Computed values

Compound & Symmetry & Functional & Remark & Calculated band gap [eV] & measured \\
\hline
NdSeF & P4/nmm & HSE06 hybrid DFT & 4f levels left out & 1.74 & - \\
Nb2WSe4S2 & P3m1 & HSE06 hybrid DFT & - & 0.31 & - \\
monoclinic Cs2Co3F8 & C2/m, no. 12 & HSE06 hybrid DFT & - & 4.70 & - \\
La6CoCl10 & P-1 & HSE06 hybrid DFT & - & 0.90 & - \\
C2H4O6P2Sn2 & P21/c & HSE06 hybrid DFT & - & 4.74 & - \\
WO3 & Pbcn & HSE06 hybrid DFT & - & 2.90 & WO3 (P21/c): band gap = 2.68 eV (bulk) \\
triclinic C18H20N4 & P-1, no. 2 & r2SCAN+rVV10 & - & 3.11 & - \\
tetragonal Sc2NiGe2 & P4/mbm, no. 127 & HSE06 hybrid DFT & - & 0.00 & - \\
triclinic ZnMnSiO5 & P-1, no. 2 & HSE06 hybrid DFT & - & 3.17 & - \\
orthorhombic EuMgF4 & Cmcm, no. 63 & HSE06 hybrid DFT & - & 3.16 & - \\
triclinic C10H10N2O4 & P-1, no. 2 & r2SCAN+rVV10 & - & 3.15 & - \\
MgSO4·H2O & C2/c & GW (G0W0 from r2SCAN) & - & 9.62 & - \\
monoclinic Yb2O2(SO4) & C2/c, no. 15 & HSE06 hybrid DFT & - & 4.28 & - \\
Tl2AgPSe4 & I-4 & HSE06 hybrid DFT & - & 1.76 & - \\
elpasolite Cs2NaSbCl6 & - & r2SCAN+rVV10 & - & 3.36 & - \\
rhombohedral Sc3Fe2Co7 & R-3m, no. 166 & r2SCAN meta-GGA & - & 0.00 & - \\
hexagonal Hf3Zr3RhBi2 & P-62m, no. 189 & r2SCAN meta-GGA & - & 0.00 & - \\
KCaBO3 & P63/mmc & HSE06 hybrid DFT & - & 5.20 & - \\
monoclinic Be2Ge2As3P & C2, no. 5 & HSE06 hybrid DFT & - & 1.33 & - \\
orthorhombic Y2Cu5Zn5 & Pmmm, no. 47 & r2SCAN meta-GGA & - & 0.00 & - \\
VPdPt2 & I4/mmm & r2SCAN meta-GGA & - & 0.00 & - \\
tetragonal CuFeCrO4 & P4_122, no. 91 & HSE06 hybrid DFT & - & 3.15 & - \\
C18H20CuN4O6 & P-1 & HSE06 hybrid DFT & - & 3.80 & - \\
monoclinic InF2 & C2/c, no. 15 & GW (G0W0 from r2SCAN) & - & 3.46 & - \\